First-principles data

* beta-PtI2 in P21/c, monoclinic, (110) facet, 10.3 Å thick film: r2SCAN meta-GGA E_vac − E_VBM 5.46 eV